Compound, Space group, Theory, Mean atoms-in-molecules (AIM) charge on Mg [e], Mean atoms-in-molecules (AIM) charge on Au [e], Mean atoms-in-molecules (AIM) charge on Al [e]
Mg2Au3Al2, C2/m, r2SCAN, 1.61, -2.21, 1.71